First-principles data

crystal & symmetry & method & result \\
\hline
YMnF7 & P21/c & r2SCAN+U and HSE06 & electronic permittivity 2.51; ionic permittivity 5.04; refractive index 1.58; birefringence 0.010; reflectance below the gap 0.051; electronic polarisability 9.38 Å³ per formula unit \\
AgIn$_{2}$SbO$_{6}$ & R3 & r²SCAN & elastic constant (C15) 4.2 GPa \\